Q: What does HSE06 give for a Bi atom occupying an Al lattice site in alpha-Al2O3 (R-3c, rhombohedral) (charge +1, spin 1/2, about C3 symmetry, nucleus: Bi with 6 O at 2.08 to 2.22 Å, part of the defect and with the most spin) (remark: the isotropic part lacks core polarization)?
A: The ²⁰⁹Bi isotropic hyperfine parameter a is 30483 MHz and the b for ²⁰⁹Bi (A∥ = a + 2b) is 39.0 MHz.

Task: estimate the r²SCAN on HSE06 geometries result for Bi on La's site in hexagonal La2O3 (P-3m1) (charge +1, spin 1/2, about C3v symmetry, nucleus: Bi with 4 O at 2.13 to 2.14 Å, part of the defect, 2.13 Å from the atom with the most spin) (remark: this charge is never the stable one; the isotropic part lacks core polarization).
Answer: ²⁰⁹Bi isotropic hyperfine parameter a 15436 MHz and b for ²⁰⁹Bi (A∥ = a + 2b) 128 MHz